First-principles data

compound  space group  case  method  remark  result
GaZnAsS  Pmm2, No. 25  carriers: holes  HSE06  -  HSE06 hole effective mass along the lightest direction 0.10 m_0; assured hole DOS mass m$_{dh}$ calculated with the HSE06 hybrid functional 0.57 m_0; N$_{v}$*K* for holes (HSE06) 3.5; assured hole Fermi surface complexity factor (HSE06) 3.5; minimum same-k energy spacing between the topmost valence band and the next near the valence band maximum in HSE06 0.35 eV
thallium lanthanum bromide (Tl$_{2}$LaBr$_{5}$)  Pnma, No. 62  carriers: holes  HSE06  -  HSE06 hole effective mass along the lightest direction 0.41 m_0; largest principal hole effective mass (HSE06) 0.79 m_0; m*$_{DOS}$,h (HSE06) 0.57 m_0; assured hole DOS mass m$_{dh}$ calculated with the HSE06 hybrid functional 0.57 m_0; N$_{v}$*K* for holes (HSE06) 1.0; assured hole Fermi surface complexity factor (HSE06) 1.0
mercury vanadium oxide (HgVO$_{3}$)  P$\bar{1}$, No. 2  carriers: holes  HSE06  -  HSE06 hole effective mass along the lightest direction 0.41 m_0; largest principal hole effective mass (HSE06) 5.22 m_0; assured hole DOS mass m$_{dh}$ calculated with the HSE06 hybrid functional 1.44 m_0; N$_{v}$*K* for holes (HSE06) 1.9; assured hole Fermi surface complexity factor (HSE06) 1.9; minimum same-k energy spacing between the topmost valence band and the next near the valence band maximum in HSE06 1.18 eV
Ba2Sr4PbFe4O10Br6  P-4m2  carriers: holes  HSE06  without spin-orbit coupling  HSE06 hole effective mass along the lightest direction 0.26 m_0; assured hole DOS mass m$_{dh}$ calculated with the HSE06 hybrid functional 0.74 m_0; N$_{v}$*K* for holes (HSE06) 2.6; assured hole Fermi surface complexity factor (HSE06) 2.6; minimum same-k energy spacing between the topmost valence band and the next near the valence band maximum in HSE06 1.06 eV